MACE-MPA-0 (machine-learned potential) run on RuGa2 [Fddd], +1.5% biaxial strain in the (001) plane finished: mean atomic volume = 15 Å3/atom
B3LYP run on Hg4ZnSeTe4 [R3m, rhombohedral] finished: theoretical lowest direct band-gap energy E_dir = 0.188 eV
DFT-r2SCAN run on Rh2In2Sn [P-3m1], +3% biaxial strain in the (0001) plane finished: lowest zone-center optical phonon frequency (negative if imaginary) = 90.60 cm⁻¹
DFT-PBEsol run on AgHg2GaSe2S2 [Fmm2, orthorhombic] finished: Hill shear modulus = 16.84 GPa, Young's modulus E in the Hill approximation = 46.18 GPa, max. Γ phonon freq. (computed cell) = 311.1 cm⁻¹, enthalpy of mixing ΔH_mix from the I-42m end members AgHg2GaSe4 and AgHg2GaS4 = 5.499 meV/atom, νH = 0.371, vL (polycrystal) = 3.499 km/s
DFT-PBEsol run on B3AlSb4 [Pm] (remark: without LO-TO splitting) finished: maximum zone-center phonon frequency (no LO-TO splitting) = 581 cm⁻¹
DFT-r2SCAN run on alpha-Zr [P63/mmc], +4.5% shear strain between [11-20] and [0001] finished: room-temperature resistivity = 47 μΩ·cm; vs measured: unstrained Zr (P63/mmc): resistivity 42.4 μΩ cm (295 K)
DFT-PBEsol run on In2Al2P3N [Pmm2, orthorhombic] (remark: without LO-TO splitting) finished: maximum zone-center phonon frequency (no LO-TO splitting) = 471 cm⁻¹
DFT-r2SCAN run on HgSc4As4Se [R3m, rhombohedral], +3% uniaxial strain along [11-20], other dimensions held finished: theoretical E_gap = 1.7 eV